Calculated properties

With r2SCAN+rVV10, we obtain for the band of the rock of CH3 bonded to O (2 modes per cell) at the reacting site after the step O-H* + SiMe3(OMe) → O-SiMe2(OMe)* + CH4 on hydroxylated (101) face of α-cristobalite SiO$_{2}$ with 4.9 OH nm⁻² present as single silanols (1.6 nm² surface cell) (remark: not checked against measurements; the product may have lower forms) an infrared intensity (per cell, field normal to the surface) of 4.7 km/mol.